[the study of doping limits (r2SCAN+rVV10, against HSE06's band edges)] chalcopyrite MgP2Si (I-42d, No. 122): n-type doping limit below the conduction band minimum = -0.46 eV, VBM-referenced Fermi energy at the hole-doping limit = 0.29 eV
[r2SCAN] monoclinic CuLaOTe (P21/m, No. 11), treated as non-magnetic: calculated E_gap = 1.51 eV [experiment: CuLaOTe (P4/nmm): band gap = 2.31 eV (298 K, bulk sample)]
[r2SCAN+U] cubic MnO4Sc2 (Fd-3m, No. 227), V_O^0 defect: change in net spin moment caused by a single vacancy = 0.00 Bohr magnetons
[r2SCANh] rhombohedral S32Ti15Y (R-3m, No. 166): magnetization M = 0.00 Bohr magnetons per atom
[r2SCAN] inverse spinel Mg2O4Ti (Imma, No. 74): atomic volume = 10.7 Å^3/atom
[r2SCAN] MnRuP (Pnma): magnetization M = 0.00 Bohr magnetons per atom
[r2SCAN+rVV10] scheelite ErO4V (001) surface (remark: 4f levels left out): ionization potential = 7.68 eV
[RPBE] orthorhombic Ag7MgZn4 (100) surface (Cmmm, No. 65) (remark: on (100), with the saddle 0.90 eV below the gas): RPBE activation energy for O2 dissociation from the gas phase = 0.00 eV